Simulation summary

| formula | system | functional | remark | thermochemical threshold at 0 K [eV] |
|---|---|---|---|---|
| Cu⁻ + C₂H₄ channel in DEA to Cu(C₂H₄) in the gas phase | - | ωB97M-V//ωB97X-D3(BJ) | not checked against measurements | -0.87 |
| the gas-phase ion-pair formation e⁻ + HfCp(OMe)3 → HfCp(OMe)2⁺ + OCH3⁻ + e⁻ | - | PBE0-D3(BJ)//ωB97X-D3(BJ) | not checked against measurements | 8.92 |
| the gas-phase ion-pair formation e⁻ + CF2BrCF2Br → CF2BrCF2⁺ + Br⁻ + e⁻ | parent molecule: 1,2-dibromotetrafluoroethane | r2SCAN-D4//ωB97X-D3(BJ) | not checked against measurements | 8.17 |
| the gas-phase dissociative ionization e⁻ + P(vinyl)2 → P(vinyl)⁺ (rearranged) + C2H3 + 2 e⁻ | - | PBE0-D3(BJ)//ωB97X-D3(BJ) | not checked against measurements | 12.03 |
| reaction Co(CO)₂(NO)(g) + e⁻ → Co(CO)(NO)⁻(g) + CO(g) | - | ωB97M-V//ωB97X-D3(BJ) | not checked against measurements; unsure, as CCSD(T) disagrees; spin-contaminated | -0.29 |
| gas-phase dissociative electron attachment e⁻ + n-C5H12 → CH3CHCH2CH2CH3⁻ + H | parent molecule: pentane | ωB97M-V//ωB97X-D3(BJ) | not checked against measurements | 4.30 |
| the gas-phase dissociative electron attachment e⁻ + PH2(iPr) → PH(iPr)⁻ + H | - | CCSD(T)//ωB97X-D3(BJ) | not checked against measurements | 2.37 |
| gas-phase ion-pair formation e⁻ + AlCl2(NEt2) → AlCl2⁻ + NEt2⁺ (rearranged) + e⁻ | - | r2SCAN-D4//ωB97X-D3(BJ) | not checked against measurements | 6.81 |
| the gas-phase dissociative ionization e⁻ + In(OAc)3 → In(OAc)2 + OAc⁺ (rearranged) + 2 e⁻ | - | PBE0-D3(BJ)//ωB97X-D3(BJ) | not checked against measurements | 11.77 |
| the gas-phase dissociative ionization e⁻ + ZnMe(CH2SiMe3) → Zn(CH2SiMe3)⁺ + CH3 + 2 e⁻ | - | B2GP-PLYP-D3(BJ)//ωB97X-D3(BJ) | not checked against measurements | 9.94 |
| gas-phase dissociative electron attachment e⁻ + BCl2(OPh) → BCl(OPh)⁻ + Cl | - | r2SCAN-D4//ωB97X-D3(BJ) | not checked against measurements | 4.05 |
| process SF₅Br(g) + e⁻ → SF₄Br(g) + F⁺(g) + 2e⁻ | - | B2GP-PLYP-D3(BJ)//ωB97X-D3(BJ) | not checked against measurements; a species has a lower, rearranged form | 21.53 |
| gas-phase dissociative ionization e⁻ + GeCl2(NMe2)2 → GeCl(NMe2)2⁺ + Cl + 2 e⁻ | - | ωB97M-V//ωB97X-D3(BJ) | not checked against measurements | 10.52 |
| gas-phase dissociative electron attachment e⁻ + TMDSO → CH3SiH(O)CH3 + SiHMe2⁻ | parent molecule: 1,1,3,3-tetramethyldisiloxane | r2SCAN-D4//ωB97X-D3(BJ) | not checked against measurements | 4.66 |
| the gas-phase dissociative electron attachment e⁻ + SbH2(SMe) → SbH2 + SMe⁻ | - | r2SCAN-D4//ωB97X-D3(BJ) | not checked against measurements | 0.57 |
| gas-phase dissociative ionization e⁻ + AlH2(OiPr) → AlH2⁺ + OiPr + 2 e⁻ | - | PBE0-D3(BJ)//ωB97X-D3(BJ) | not checked against measurements | 11.94 |
| H₂O⁺ + CuCl + 2e⁻ fragmentation channel of gas-phase CuCl(OH₂) under electron impact | - | ωB97M-V//ωB97X-D3(BJ) | not checked against measurements | 13.62 |
| gas-phase dissociative ionization e⁻ + SiMe3(StBu) → SiMe2(StBu) + CH3⁺ + 2 e⁻ | - | ωB97M-V//ωB97X-D3(BJ) | not checked against measurements | 13.63 |
| gas-phase dissociative electron attachment e⁻ + Ta(OEt) → Ta + OEt⁻ | - | B2GP-PLYP-D3(BJ)//ωB97X-D3(BJ) | not checked against measurements; includes a large, rough spin-orbit shift; spin-contaminated; an atom's spin-orbit lowering may be too small | 2.77 |
| AsOCl₂⁻ + Cl dissociation channel of electron attachment to an isolated AsOCl₃ molecule | - | r2SCAN-D4//ωB97X-D3(BJ) | not checked against measurements | -1.33 |
| the gas-phase dissociative ionization e⁻ + WH2F3 → WH2F2 + F⁺ + 2 e⁻ | - | PBE0-D3(BJ)//ωB97X-D3(BJ) | not checked against measurements; a ground state's spin is unsure | 22.11 |
| dissociative ionization of gaseous TaCl₅(C₂H₄) to TaCl₅⁺ + C₂H₄ + 2e⁻ by electron impact | - | PBE0-D3(BJ)//ωB97X-D3(BJ) | not checked against measurements | 10.43 |
| gas-phase dissociative ionization e⁻ + SiMeBr3 → SiBr3 + CH3⁺ + 2 e⁻ | - | CCSD(T)//ωB97X-D3(BJ) | not checked against measurements | 13.66 |
| the gas-phase dissociative electron attachment e⁻ + AlS → Al⁻ + S | - | PBE0-D3(BJ)//ωB97X-D3(BJ) | not checked against measurements | 3.69 |